DFT results

According to transition-state theory on r2SCAN+rVV10, the reaction GaCl3(g) + H* → GaCl2* + HCl(g) (exchange with a surface group; the two bonds swap partners) at a surface Si atom on Si(001)-(2×1):H (slab model with a 2.36 nm² lateral cell) (remark: not checked against measurements) has a log10 k (s⁻¹) for barrier crossing from the adsorbed state, 800 °C of 7.8 and a log10 k (s⁻¹) for barrier crossing from the adsorbed state, 1000 °C of 8.6. According to ωB97M-V//r2SCAN+rVV10, NH adsorbed on hydroxylated monoclinic ZrO2(-111), with 4.5 bridging OH per nm² (coverage 0.75 per nm², intact) (remark: not checked against measurements) has an electronic adsorption energy ΔE_ads, exothermic negative of -2.17 eV. At the HSE06 ΔSCF on r2SCAN+rVV10 geometries level, a Cl atom (in C2H5Cl3Mo; bonded to Mo; accepting an H bond from O) of the adsorbed product of the step O-MoCl4* + BEt3 → O-MoEtCl3* + BEt2Cl (earlier: MoCl5 binds at O-H and loses Cl as HCl) on α-cristobalite SiO2(101) with 4.9 Q³ silanols/nm² (surface coverage 0.61 nm⁻²) (remark: not checked against measurements; the product may have lower forms) shows a Cl 2p3/2 core-level shift with respect to H-bound Cl in gaseous HCl of -2.12 eV. At the PBE0-D3(BJ)//ωB97X-D3(BJ) level, the gas-phase reaction Al(CH3CH(CH3)O)(CH3)2 + cyclo[NHSiH2NHSiH2] → Al(NHSiH2NHSiH2OCH(CH3)2)(CH3)2 (second reactant: a molecular model of a silazane ring of two Si; surface modeled: silicon nitride) (remark: not checked against measurements; the new group bends back onto the metal, which a surface may not allow; a structure keeps a stray imaginary mode; the bond is only partly broken in the product) shows a ΔHr(T = 298 K) of -170.5 kJ/mol. At the r2SCAN+rVV10 level, initially bare Pt(110), after adsorbing 4.6 Cl per nm² (0.87 nm² cell) (remark: from a provisional projection; its electronic state is in doubt; r2SCAN+rVV10's magnetism here may be an artefact) shows an avg. ICOHP (Pt–Pt back bonds, intact), before modification, surface Pt binding 1 added Cl of -1.25 eV and a post-modification mean ICOHP of surviving Pt-Pt back bonds at surface Pt bonded to 1 added Cl of -1.15 eV. According to r2SCAN+rVV10, a 5-layer stack of MoS2 in AbA BcB AbA BcB CaC stacking (stacking written from the bottom layer up, anion sites capitalized) (remark: not checked against measurements) has a VB edge position at Γ relative to E_vac on the upper side of -5.587 eV, a layer-resolved VBM weight (layer 1, numbered bottom to top) of 4 %, a layer-resolved VBM weight (layer 2, numbered bottom to top) of 22 %, a layer-resolved VBM weight (layer 3, numbered bottom to top) of 32 %, a layer-resolved VBM weight (layer 4, numbered bottom to top) of 32 % and a layer-resolved VBM weight (layer 5, numbered bottom to top) of 10 %. At the HSE06 ΔSCF on r2SCAN geometries level, an O atom (neighbours Ga at 1.80 Å (which has 4 O), Zn at 1.94 Å (4 O), In at 2.12 Å (5 O); 2.45 Å from the defect) at interstitial H (charge -1; as H on metal; nearest metals Ga at 1.6 Å, Ga at 2.1 Å, Ga at 3.1 Å, In at 3.2 Å and In at 3.2 Å) in amorphous In-Ga-Zn oxide (In:Ga:Zn = 3:1:1) (remark: not checked against measurements; a learned potential made the glass; usually not the lowest form at this charge; without the cell's charged background, about 0.2 eV higher per unit of positive charge) shows a ΔEB(O 1s) with respect to the pristine-film O average of -0.47 eV. At the DFT (LDA) level, hafnium-doped wurtzite AlN (6.25% of the cation sites) with 2.08% compensating cation vacancies ((0001) film, biaxial strain ε = -3%, one Al44Hf3N48 quasirandom cell, no domain walls) (remark: not checked against measurements) shows a piezoelectric coefficient e33 of 1.22 C/m2, a piezoelectric coefficient e31 of -0.77 C/m2, a piezoelectric coefficient e15 of -0.61 C/m2 and a substrate-clamped piezoelectric coefficient (e31,f) of -1.13 C/m2.